We ran PBE0-D3(BJ)/SMD//B3LYP-D4 on the hydrolysis of the Si–H bond of SiH(OH)2-H in water (3 further explicit waters, in pure water, associative path) (remark: this method missed its lab check; the change with temperature is unreliable) and found that its log₁₀(k_TST/s⁻¹) per bond (pure H₂O, 80 °C) is -2.0 and its log₁₀(k_TST/s⁻¹) per bond (pure H₂O, 160 °C) is -0.8.

When the band of the bend of OH bonded to two Al (the highest in wavenumber of 3 such; 2 modes per cell) at the reacting site before the step O-H* + HfCl4 → O-HfCl3* + HCl on amorphous Al2O3 surface with 7.2 OH groups per nm² (1.1 nm² cell) is calculated with rev-vdW-DF2 (remark: not checked against measurements; one small patch, and a learned potential made the glass; other bonds also changed, which the equation doesn't show), the absolute IR intensity A per cell (E-field perpendicular to the surface) is 25 km/mol.

We ran HSE on a Ta atom occupying a Hf lattice site next to an Al atom occupying a Zr lattice site in HfZrO4 in #7 (an ordered alloy, in its lowest form at each charge) (remark: not checked against measurements) and found that its Ω_rel for q = -1 with E_F at the valence-band maximum is -5.1 Å3 and its relaxation volume (charge state -1, electron reservoir at the CBM) is -6.9 Å3.

When the reaction GeH4(g) → GeH3* + H* (dissociative adsorption; GeH3 goes to the In atom and H to the P atom) at two bonded surface atoms (bare In and bare P) on clean InP(110) surface (1.47 nm² cell) is calculated with r2SCAN+rVV10, the zero-point energy correction to the activation energy from the adsorbed state is -0.11 eV, the zero-point vibrational contribution to the energy of the activated complex, relative to the separated reactants is -0.08 eV, the ZPE(adsorbed state before reaction) − ZPE(separated reactants) is 0.03 eV and the zero-point correction to ΔE_rxn, from the separated reactants to the product is 0.04 eV.

When TaF5 + GeH4 → TaHF4 + GeH3F (gas-phase ligand exchange) is calculated with PW6B95-D3(BJ)//ωB97X-D3(BJ) (remark: not checked against measurements; the saddle lies below the separated products), the H(TS) − H(separated reactants) at 298 K on the singlet (S = 0) surface is 91.2 kJ mol⁻¹.

We ran r2SCAN ΔSCF on r2SCAN+rVV10 geometries on a surface Hf atom (bonded to 4 O and 2 F, and to C of the adsorbate; 1.0 Å below the adsorbate-free surface's top heavy atom) beside intact adsorbed Ru(EtCp)2 on surface-fluorinated monoclinic HfO2(001) bearing 7.6 bridging fluorine atoms per square nanometer (coverage 0.95 per nm²) (remark: its lab check passed, but had no case like this; one of several forms of this termination; the surface is metastable, as it has a lower form; less sure for a transition metal in a compound) and found that its initial-state contribution to the substrate-referenced hafnium 4f7/2 binding-energy shift is -0.03 eV.

When an In atom (bonded to 6 O; 3.27 Å from the defect) at interstitial H (charge -1; as H on metal; nearest metals In at 1.9 Å, In at 2.0 Å, Ga at 2.7 Å, In at 3.2 Å and In at 3.2 Å) in amorphous indium-gallium oxide (3:1 In:Ga) is calculated with HSE06 on r2SCAN geometries (remark: such values missed their lab check, which had only other elements; a learned potential made the glass; usually not the lowest form at this charge; includes a lasting rearrangement of the glass; the sign means little, as η is near 1), the ¹¹⁵In NQCC (C_Q) is -298 MHz.

When interstitial C in NiSi2 in #225 (most stable site, C next to 3 Si and 1 Ni) is calculated with r²SCAN, the energy quantum of the softest of the three localised carbon vibrations with the host held fixed is 57 meV, the second-lowest of the three local vibrational mode energies of C (host atoms fixed) is 86 meV and the vibrational quantum hν of C in a rigid host (stiffest of three modes) is 103 meV.